InAlCl4 (P212121) | HSE06 | calculated bandgap energy 4.99 eV
GdY2Sc3O6(O2)3 (Cm) | r²SCAN | E_form -3.02 eV/atom
Ni4Cu2Be3Si3 (P63/mmc) | r²SCAN | E_form -0.28 eV/atom
La3NiGeS7 (P1) | r²SCAN | largest atomic magnetic moment 1.02 Bohr magnetons | saturation magnetization 0.00 T | energy advantage of parallel spin alignment over the best alternative arrangement -5 meV per magnetic atom
CaO2Pd (I41/amd) | r2SCANh | total magnetic moment per atom 0.00 μB/atom
BeCoCuSi (F-43m) | r²SCAN | crystal density 6.55 g/cc | E_hull (compound itself excluded from the hull) 146 meV per atom | E_coh per atom 4.44 eV/atom | N(E_F) 0.40 per eV per atom
PbCdV2O8 (C2/m), element: O, face: (1 0 -1) | r2SCAN+U | O vacancy formation energy E_vac at the surface -0.73 eV
AuRhTa2 (P4/nmm) | r²SCAN | bulk modulus B 214 GPa
ordered K1.2Li0.8BaMgH6 (I-4) | an estimate of Ce³⁺'s light (r2SCAN+U ΔSCF and a learned potential's force constants, scaled to measurement) (remark: in a strongly distorted host) | est. Ce(III) 5d-to-4f transition energy in emission 1.47 eV
Nb2FeAl3 (P63/mmc) | r2SCAN, from the Fermi surface | average plasma frequency 2.39 eV
Ba6In2O8(O2) (I4/m) | r²SCAN | interband spacing to the next-higher band at the electron band edge 1.30 eV | minimum splitting between the top two valence bands near the VBM 0.00 eV | hole effective mass in the lightest direction 8.77 mₑ | effective hole mass m_h* along the direction of largest mass 13.9 mₑ | abs(E_v↑ − E_v↓) 0.00 eV | vertical energy spacing from the valence band edge to the next band below 0.09 eV
In2S2Se (R3m) | r2SCAN+rVV10 | calculated bandgap energy 0.86 eV
gamma-Cu3S3Sb | r²SCAN | crystal density 5.06 g/cc | E_hull (compound itself excluded from the hull) 38 meV per atom | E_coh per atom 3.56 eV/atom [measured: Cu3S3Sb (skinnerite, monoclinic, P21/c): density 5.07 g/cm³ (single crystal)]
Bi6MoO9Cl6 (Pc) | r2SCAN+D4 | shear modulus G 28 GPa | elastic modulus 70 GPa
CsAlTa4Te4 (P4/m) | r2SCAN+rVV10 | E_form -0.58 eV/atom
BiNbO5 (P-1) | r²SCAN | total magnetic moment per atom 0.00 μB/atom
Te2Tl2Zn (P42/mcm) | r2SCAN+rVV10 | total magnetic moment per atom 0.00 μB/atom
ordered Ta0.75Nb0.25MnCo2Sb2 (R3m) | r²SCAN | shear modulus G 68 GPa | elastic modulus 176 GPa
GdO16RbSn12Sr2 (P1) | r²SCAN | shear modulus G 20 GPa | elastic modulus 51 GPa
Zr3N4 (P21/m) | r²SCAN | E_form -1.74 eV/atom
AuNbRu (Pmma) | r²SCAN | bulk modulus B 194 GPa
AsCuK2 (Cmcm) | the study of doping limits (r2SCAN+rVV10, against HSE06's band edges) | p-type Fermi-level pinning energy above the valence-band maximum -0.88 eV | depth of the n-type pinning level below the bottom of the conduction band 0.15 eV
Li2SrBr4 (Imma) | r²SCAN | bulk modulus B 21 GPa
NaAgGeF6 (P321) | HSE06 | E_form -2.40 eV/atom
TiIrO4 (Cmmm) | SCAN | calculated bandgap energy 0.00 eV
AgAlSiTe4 (I-4) | r2SCAN+rVV10 | total magnetic moment per atom 0.00 μB/atom
B7F12Hf2N7Rb4 (P-3) | r²SCAN | calculated bandgap energy 4.88 eV
Pt8Pb (I4/mmm), (100) surface | r²SCAN | E_surf 1.45 J/m²
CuS2Y (C2/m) | r2SCAN+rVV10 | total magnetic moment per atom 0.00 μB/atom
Ba4Ga6O13 (I-43m) | r²SCAN | V/N 18.8 Å3/atom
Sc6InHf2As3S9 (P-3m1) | r²SCAN | total magnetic moment per atom 0.00 μB/atom
ordered Ta0.5Nb0.5O2F (Pnma), start: r²SCAN | G0W0 from r2SCAN | smallest direct energy gap from single-shot GW with r²SCAN orbitals and eigenvalues 4.54 eV | lowest direct bandgap relative to the fundamental bandgap (one-shot GW from r2SCAN) 0.00 eV